Al(CH3)3 adsorbed on Mo(110) precovered with 4.5 N(CH3)2 per nm² (1.12 nm² cell) was studied in optB88-vdW//rev-vdW-DF2 (remark: the same calculation in rev-vdW-DF2 missed its lab check on clean surfaces; an adsorbed state may be short-lived; it binds differently on the clean surface), where its change in adsorption energy relative to the clean surface (positive = weaker binding) equals 1.16 eV.
Within DFT-r2SCAN, interstitial aluminum (Al_i) in o-hafnium oxide [Pca21] (remark: the spin is unsure; a lower state may be missing) is found to have a number of unpaired electrons in the +3 charge state of 0.0, a number of unpaired electrons in the +1 charge state of 0.0, a number of unpaired electrons in the -1 charge state of 0.0, a number of unpaired electrons in the -2 charge state of 1, a number of unpaired electrons in the -3 charge state of 0.0 and an Al local moment for q = -2 (PAW sphere) of 0.00 μB.
Within B3LYP-D4/C-PCM, the third transition state in the aqueous cleavage of the Si-O bond of Si(CH3)(OH)2-OSiH3 (a cluster model of a low-k organosilicate) by H2O2 (keeping its O-O bond) (3 further explicit waters, etchant at 1 mol/L, associative path; at this point: Si-O breaks) is found to have a Si-O bond distance (bond to the leaving group) of 2.334 Å and an imaginary frequency magnitude of 107 cm^-1.
the gas-phase dissociative ionization e⁻ + VH(NHMe)3 → VH(NHMe)2 + NHMe⁺ (rearranged) + 2 e⁻ was studied in CCSD(T)//ωB97X-D3(BJ) (remark: not checked against measurements; some of this molecule's thresholds have a large triples correction), where its thermochemical threshold at 0 K equals 9.36 eV.
Within LAK on r²SCAN geometries, a Ga atom (bonded to 5 O; 3.26 Å from the defect) at interstitial H (charge -1; as a hydroxyl; nearest metals Ga at 2.5 Å, Ga at 2.6 Å, In at 2.9 Å, In at 3.1 Å and Ga at 3.3 Å) in amorphous In-Ga oxide (In:Ga = 1:2) (remark: such values missed their lab check; a learned potential made the glass; it may ionize in a larger cell; metals trap two of the electrons, and in HSE06 such forms are almost never as stable as charge +1) is found to have a quadrupole interaction constant C_Q of the ⁷¹Ga nucleus of -14.8 MHz.
Within r²SCAN ΔSCF, a Ga atom (neighbours O at 1.81, 1.84, 1.85 and 1.87 Å; nearest metal Ga at 3.02 Å; 3.94 Å from the defect) at an O vacancy (charge +2; the missing O was bonded to 3 Ga; nearest metals Ga at 2.4 Å, Ga at 2.5 Å, Ga at 2.7 Å, Ga at 3.1 Å and Ga at 3.7 Å) in Ga2O3 in the amorphous phase (remark: not checked against measurements; a learned potential made the glass; includes a lasting rearrangement of the glass; without the cell's charged background, about 0.2 eV higher per unit of positive charge) is found to have a core-electron binding energy shift ΔCEBE of Ga 2p from the Ga mean in the defect-free film of -0.35 eV.
Within PBEsol ΔSCF on r²SCAN+rVV10 geometries, a C atom (in CH3; bonded to 3 H, and to 3 Cu of the surface; one of 2 alike) of the adsorbed product of the step AlMe2* → AlMe* + Me* (earlier: AlMe3 monomer dissociates at its bond to Me) on bare Cu(111) (coverage 1.14 per nm²) (remark: its lab check passed, but had no case like this; the product may have lower forms) is found to have a C 1s core-level binding energy (CLBE, Fermi-level reference, aligned to one measured peak) of 283.84 eV.
heavily vanadium-doped germanium (Fd-3m, 3.12% of sites substituted, 1.4×10²¹ cm⁻³) (periodic charge-neutral doping, pristine r2SCAN lattice constants, SOC not included, using the L-valley conduction band edge) was studied in LAK on r²SCAN geometries (remark: the same calculation in HSE06 missed its lab check; the mass is rough, as the band is strongly mixed), where its hole conductivity effective mass equals 0.488 m_0 and its bare plasma frequency ωp equals 1.96 eV.
The reaction Ru(EtCp)2 → Ru(EtCp)* + EtCp* (dissociative adsorption) on Ir(111) + 0.25 ML O (fcc hollow, 2×2 supercell) (1.02 nm² slab cell) was studied in r²SCAN+rVV10 (remark: the saddle covers only part of the step), where its difference in zero-point energy between the transition state and the adsorbed state equals -0.01 eV and its ΔZPE of the transition state relative to the separated reactants equals -0.10 eV.
C on O's site next to interstitial K in α-quartz SiO2 [P3221] (charge 0, spin 1/2, about C1 symmetry, nucleus: Si with 3 O at 1.61 to 1.65 Å and 1 C at 1.84 Å, part of the defect, 1.84 Å from the atom with the most spin) was studied in DFT-HSE06 (remark: the isotropic part lacks core polarization), where its isotropic hyperfine interaction with the ²⁹Si nucleus equals 44.4 MHz and its axial spin-dipolar term b of the ²⁹Si A-tensor (A∥ = a_iso + 2b) equals -1.67 MHz.
Within r²SCAN on HSE06 geometries, a carbon–hafnium defect pair (C_O–Hf_Zr) in monoclinic zirconia [P21/c] (charge +3, spin 1/2, on the O site with 3 Zr at a mean 2.09 Å, about C1 symmetry, nucleus: O with 1 C at 1.39 Å and 3 Zr at 2.21 to 2.63 Å, 1.39 Å from the atom with the most spin) is found to have an oxygen-17 quadrupole coupling constant (QCC) of -7.78 MHz and a spin density integrated over the atom's Voronoi cell of 0.091 electrons.
A silicon–hydrogen defect pair (Si_Al–H_i) in rhombohedral lanthanum aluminate (most favourable atomic arrangement for each defect charge) was studied in DD-r²SCAN (remark: rough, as the host's stress is far from linear; not checked against measurements), where its Ω_rel at q = 0 equals 3.4 Å³, its strain derivative of the formation energy in charge state 0 under tensile biaxial strain in the (001) plane equals -114 meV/%, its minimum ∂E_form/∂ε over orientations, uniaxial tension along [100] with lateral relaxation, charge state 0 equals -216 meV/% and its dE_f/dε for uniaxial stress ∥ [100] (ε > 0 in tension, q = 0, max. over orientations) equals 93 meV/%.